Rh$_7$Pt$_2$ in P-31m by DFT-PBEsol -> formation energy -0.01 eV per atom
SrCuPtGe$_2$ (100) in I-4m2, 6.4 Å slab by hybrid DFT (HSE06) -> work function 3.69 eV
Co$_2$AlGe in P4/mmm, neutral V$_{Ge}$ center, supercell of 32 atoms by r2SCAN+rVV10 -> density of states within about 0.4 eV of the Fermi level 0.449 states/eV per atom
LiAlSe2 in Pna21, neutral V(Al) center, 32 atoms per supercell, pure elements as reference by DFT-PBEsol -> formation energy 5.00 eV